Simulation summary

chalcopyrite AgGaTe₂ (110), 11.1 Å film; PBEsol; calculated smallest direct gap: 1.236 eV [expt.: bulk AgGaTe2 (chalcopyrite, I-42d): band gap 1.32 eV (300 K)]
claudetite (As₂O₃); HSE06@PBE; calculated smallest direct gap: 5.083 eV [expt.: band gap 4.0 eV (monoclinic)]
Li₂HCl (10-10) (R-3m, No. 166), 4.8 Å film; HSE06@PBE; calculated smallest direct gap: 4.839 eV
Sc₂S₂Se (I-4m2, No. 119); HSE06+D3(BJ); calculated smallest direct gap: 1.389 eV